Q: What does r²SCAN give for Pb<sub>4</sub>TeS<sub>2</sub>Se [#47] (remark: doubtful)?
A: The hole mass (harmonic mean over directions) is 0.128 m_e.

Q: What does PBE give for Sc<sub>6</sub>AlIn<sub>3</sub>N<sub>10</sub> [#38]?
A: The hole mass (harmonic mean over directions) is 0.551 m_e and the energy of mixing from Sc3In2N5 and Sc3Al2N5 in the I4/mmm structure is 11.78 meV/atom.

Q: What does PBEsol give for CaCdBi4O12 [Pm]?
A: The hole mass (harmonic mean over directions) is 2.221 m_e and the highest zone-centre vibration of the computed cell is 618.7 cm⁻¹.

Task: estimate the rev-vdW-DF2 result for GeSb<sub>2</sub>STe<sub>3</sub> [#160] (remark: doubtful: the gap is so narrow that the bands may be inverted).
Answer: hole mass (harmonic mean over directions) 0.093 m_e

Q: What does PBE give for CsRbKScH<sub>6</sub> [#216]?
A: The hole mass (harmonic mean over directions) is 1.318 m_e, the highest zone-centre vibration of the computed cell is 1357 cm⁻¹, the shear modulus (Hill average) is 11.94 GPa and the Young's modulus (Hill average) is 29.25 GPa.

Task: estimate the PBE+D3(BJ) result for arsenic triselenide (As<sub>2</sub>Se<sub>3</sub>) [#12].
Answer: hole mass (harmonic mean over directions) 0.242 m_e

Q: What does r²SCAN give for a sheet of Ga8Se5S3 (remark: doubtful)?
A: The hole mass (harmonic mean over directions) is 3.016 m_e.

When GaSe (phase not stated) is measured, the hole mass is 0.5 m_e (density-of-states, approximate value, p-type, Hall constant).
Task: estimate the r2SCAN+D3(BJ) result for gamma-gallium selenide [#160].
Answer: hole mass (harmonic mean over directions) 0.313 m_e

Task: estimate the LDA result for ZnCdIn<sub>4</sub>S<sub>8</sub> [#216].
Answer: hole mass (harmonic mean over directions) 0.939 m_e

Q: What does r²SCAN give for Ga<sub>2</sub>Al<sub>2</sub>Sb<sub>3</sub>As [#6]?
A: The hole mass (harmonic mean over directions) is 0.113 m_e.

Q: What does PBE give for CsLiBrCl [#129] (remark: doubtful)?
A: The hole mass (harmonic mean over directions) is 0.883 m_e.

Q: What does PBEsol give for ordered AlAs<sub>0.25</sub>Sb<sub>0.75</sub> [#215]?
A: The hole mass (harmonic mean over directions) is 0.176 m_e, the shear modulus (Hill average) is 31.11 GPa, the Young's modulus (Hill average) is 79.07 GPa, the elastic constant C11 is 86.35 GPa, the elastic constant C12 is 43.13 GPa and the elastic constant C44 is 39.71 GPa.

Task: estimate the PBEsol result for Li2TaNbO6 [R3].
Answer: hole mass (harmonic mean over directions) 1.671 m_e

Q: What does LDA give for an isolated sheet of HfSSe [#12] (1 layer thick)?
A: The hole mass (harmonic mean over directions) is 0.179 m_e.

Q: What does PBE give for a sheet of WMoS4 [Cm] (1 layer)?
A: The hole mass (harmonic mean over directions) is 2.466 m_e.

Q: What does r²SCAN give for Ga<sub>2</sub>Al<sub>4</sub>SbPAs<sub>4</sub> [#21]?
A: The hole mass (harmonic mean over directions) is 0.237 m_e.